Simulation summary

Nd$_{2}$SbTe (space group P4/mmm) was studied in r²SCAN+rVV10, where its theoretical density equals 6.96 g/cc, its energy relative to competing phases equals 7 meV/atom and its D(E$_{F}$) equals 0.36 per eV per atom.
Li$_{2}$IrGa (space group F$\bar{4}$3m) was studied in r2SCAN meta-GGA, where its theoretical density equals 8.74 g/cc, its energy relative to competing phases equals -8 meV/atom, its cohesive energy of the solid equals 3.73 eV atom⁻¹ and its D(E$_{F}$) equals 0.27 per eV per atom.
Sr2Pt (space group Pnma) (no spin) was studied in r2SCAN meta-GGA, where its theoretical density equals 5.79 g/cc, its cohesive energy of the solid equals 3.79 eV atom⁻¹ and its D(E$_{F}$) equals 0.267 per eV per atom.
Zn2NCl (space group I-42d) was studied in r2SCAN meta-GGA, where its theoretical density equals 4.56 g/cc, its energy relative to competing phases equals 14 meV/atom and its cohesive energy of the solid equals 2.89 eV atom⁻¹.
RhSeCl (space group C2/m) was studied in r²SCAN+rVV10, where its theoretical density equals 5.81 g/cc, its energy relative to competing phases equals 13 meV/atom and its cohesive energy of the solid equals 4.03 eV atom⁻¹.
Within GGA-PBEsol, ZnSc$_{2}$Te$_{5}$ (space group P3m1) is found to have a theoretical density of 5.74 g/cc and a D(E$_{F}$) of 0.47 per eV per atom.
Measurements on HfS2 (P-3m1) find a density of 6.03 g/cm³. HfS$_{2}$ (space group R$\bar{3}$m) was studied in r2SCAN meta-GGA, where its theoretical density equals 5.56 g/cc, its energy relative to competing phases equals -93 meV/atom and its cohesive energy of the solid equals 5.89 eV atom⁻¹.
SrCaNi2P2 (space group Aea2) was studied in r2SCAN meta-GGA, where its theoretical density equals 4.34 g/cc, its energy relative to competing phases equals 31 meV/atom, its cohesive energy of the solid equals 4.31 eV atom⁻¹ and its D(E$_{F}$) equals 0.14 per eV per atom.
GeSiAs$_{2}$Se$_{2}$ (space group Pnna) was studied in r²SCAN+rVV10, where its theoretical density equals 4.50 g/cc, its energy relative to competing phases equals 22 meV/atom and its cohesive energy of the solid equals 3.66 eV atom⁻¹.
Within r²SCAN+rVV10, CsAg$_{3}$S$_{2}$ (space group C2/m) is found to have a theoretical density of 6.08 g/cc, an energy relative to competing phases of -16 meV/atom and a cohesive energy of the solid of 3.25 eV atom⁻¹.
Within r2SCAN meta-GGA, NaCuF4 (space group I4/mcm) is found to have a theoretical density of 3.75 g/cc, an energy relative to competing phases of 21 meV/atom and a cohesive energy of the solid of 3.54 eV atom⁻¹.
Within r2SCAN meta-GGA, CaGeN2 (space group I-42d) is found to have a theoretical density of 4.41 g/cc.
Within r2SCAN meta-GGA, KNa$_{2}$BiF$_{6}$ (space group R3) is found to have a theoretical density of 4.28 g/cc, an energy relative to competing phases of 23 meV/atom and a cohesive energy of the solid of 3.89 eV atom⁻¹.
NaLiTe$_{2}$ (space group Pmma) was studied in r²SCAN+rVV10, where its theoretical density equals 4.12 g/cc, its energy relative to competing phases equals 115 meV/atom, its cohesive energy of the solid equals 2.72 eV atom⁻¹ and its D(E$_{F}$) equals 0.39 per eV per atom.
rhombohedral perovskite CsGeI$_{3}$ was studied in r²SCAN+rVV10, where its theoretical density equals 4.63 g/cc and its cohesive energy of the solid equals 2.77 eV atom⁻¹.
Ti$_{2}$MnB$_{2}$ (space group P4/mbm) was studied in r2SCAN meta-GGA, where its theoretical density equals 5.54 g/cc, its cohesive energy of the solid equals 5.74 eV atom⁻¹ and its D(E$_{F}$) equals 0.259 per eV per atom.